DFT results

| Compound | Symmetry | System | Method | Result | measured |
|---|---|---|---|---|---|
| Cr2GaSe4 | Fd-3m, No. 227 | - | GGA-PBE | ΔEf -0.5 eV per atom | - |
| Ni4HfP2 | P4_2/mnm, No. 136 | - | r²SCAN | net magnetization 0.0 μ_B/atom | - |
| KMnO4 (permanganate of potash) | R3m, No. 160 | non-spin-polarized | r²SCAN | density ρ 2.60 g/cm³; cohesion energy 4.12 eV per atom | KMnO4 (Pnma): density 2.7 g/cm³ (given as specific gravity), cohesive energy 2203.8 kJ/mol (enthalpy of atomisation at 298.15 K) |
| K2Na2TiS4 | P-4 | - | r²SCAN | atomic volume 27 Å³ per atom | - |
| OsPbF6 | P-1, No. 2 | - | r²SCAN | net magnetization 0.0 μ_B/atom | - |
| Ca3P2 (tricalcium diphosphide) | I-42d, No. 122 | non-spin-polarized | r²SCAN | atomic volume 27 Å³ per atom | - |
| Li2CrO3 | Fdd2 | - | r2SCAN+U | density ρ 3.76 g/cm³; signed distance to the hull of all other phases (positive above) 24 meV/atom | - |
| AgK2As | Cmcm, No. 63 | - | HSE | computed E_gap 1.8 eV | - |